Calculated properties

Formula & Symmetry & System & Functional & Remark & Result \\
\hline
Cu2HfTe3 & P21/m & - & r²SCAN & - & formation energy -0.50 eV per atom \\
Ag$_{5}$Al & P4/mmm & +1.5% strain along the [100] axis, no transverse cell relaxation & r²SCAN+rVV10 & - & theoretical band gap 0.00 eV \\
NbW$_{3}$CN$_{3}$ & P$\bar{6}$m2 & - & HSE12 & - & density of states within about 0.2 eV of the Fermi level 0.247 states/eV per atom \\
WSnMo$_{2}$S$_{8}$ & P$\bar{6}$m2 & - & HISS & - & theoretical band gap 0.62 eV \\
MnPtNi$_{2}$ & I$\bar{4}$m2 & - & PET-OMat-S (machine-learned potential) & - & volume 12.5 Å³ per atom \\
Ta2NbC2 & C2/c & - & GGA-PBEsol & - & bulk modulus 258 GPa \\
Mg$_{3}$Hf$_{3}$Cu$_{3}$ZnIn$_{2}$ & Imm2 & - & PET-MAD-S 1.6 (machine-learned potential) & - & bulk modulus 91 GPa \\
SnCu & P6/mmm & - & WC & doubtful: it includes the strain energy of another functional's geometry & energy relative to the P63/mmc structure 107.2 meV/atom \\